First-principles data

Formula & Symmetry & System & Method & Remark & Result \\
\hline
Mg2GaAl3O8 & R3m & N substituting for O (next to 3 Al and 1 Mg), 1 in 32 & GGA-PBEsol & - & substitution energy 6.09 eV \\
(110)-oriented RbCrCl3 surface & C2/c, monoclinic & 12.0 Å slab & GGA-PBEsol & not the ground state & ionization potential 3.43 eV \\
SrYSb & I4/mmm & (001) surface, 8.6 Å film & r²SCAN & - & surface energy 0.40 J/m² \\
Ti2SiMoC4 & P3m1, trigonal & Pb at the Si position (site 1 of 2), site fraction 1/6 & r2SCAN+rVV10 & doubtful: it includes the strain energy of another functional's geometry & substitution energy 2.16 eV \\